formula & symmetry & case & method & remark & surface energy [J/m2] \\
\hline
rubidium auride & P6_3/mmc, No. 194 & (20-21) face & r2SCAN meta-GGA & perhaps lowered by a distortion & 0.0 \\
ZrSi2O6 & P-31m, No. 162 & (21-31) face & r2SCAN meta-GGA & - & 1.6 \\
manganese metasilicate clinopyroxene & - & (010) face & r2SCAN+U & - & 0.9 \\
VPdAu & Imm2, No. 44 & (013) face & DFT-LDA & - & 2.3 \\
MnFe3N4 & I-42m, No. 121 & (112) face & r2SCAN meta-GGA & - & 1.3 \\
Cs2RbScF6 & Fm-3m, No. 225 & (210) face & r2SCAN meta-GGA & - & 0.4 \\
Zn3RuO4 & I4/mmm, No. 139 & (211) face & r2SCAN meta-GGA & - & 1.1 \\
LaCdBiO & P4/nmm, No. 129 & (101) face & r2SCAN meta-GGA & - & 0.6 \\
MgMnNi4 & F-43m, No. 216 & (210) face & r2SCAN meta-GGA & - & 2.0 \\
Mn3TiTc2O9 & Cc & (10-2) surface & r2SCAN+U & may be polar & 1.5 \\
Hg3P2I2 & R-3m, No. 166 & (10-11) face & r2SCAN+rVV10 & - & 0.3 \\
antifluorite rubidium oxide & - & (110) face & r2SCAN meta-GGA & - & 0.3 \\
LiBe4In4Al5Si6N20 & Pc & (120) surface & r2SCAN meta-GGA & may be polar & 2.1 \\
Fe7Ge & C2/m, No. 12 & (010) face & r2SCAN+rVV10 & - & 2.6 \\
CdAlSbSe & Pca21 & (010) surface & r2SCAN+rVV10 & - & 0.4 \\
Y2Rh3AuHg2 & Cmmm, No. 65 & (010) face & r2SCAN+rVV10 & - & 1.7 \\
Mn2RhPt & I4/mmm & (213) surface & r2SCAN meta-GGA & - & 2.1 \\
Ta14NbRh & Cmmm, No. 65 & (111) face & r2SCAN meta-GGA & - & 2.6 \\
Sr2DyOsO6 & C2/m, No. 12 & (100) face & r2SCAN meta-GGA & - & 1.3 \\
K2SiB6As & R-3m & (0001) surface & r2SCAN meta-GGA & - & 0.0 \\
MoCo & P21/m & (010) surface & DFT (PBEsol) & - & 2.8 \\
LiScO2 & I41/amd & (100) surface & r2SCAN meta-GGA & - & 1.1 \\
cubic Laves phase ScNi2 & - & (211) face, nonmagnetic calculation & r2SCAN meta-GGA & - & 2.1 \\
NaSiBO4 & P6_3, No. 173 & (12-30) face & r2SCAN meta-GGA & perhaps lowered by a distortion & 1.1 \\